Simulation summary

* GaP (F-43m) with Sn on 6.25% of the Ga sites (1.5×10²¹ cm⁻³), periodic array of neutral dopants, at the undoped r2SCAN lattice, site symmetry -43m: DFT (r2SCAN) (remark: not checked against measurements) interatomic distance from Sn averaged over its first nearest neighbors (1NN) 2.508 Å, off-site displacement of the tin atom 0.00 Å, ⟨d$_{NN}$⟩ of the replaced atom in the pure host 2.361 Å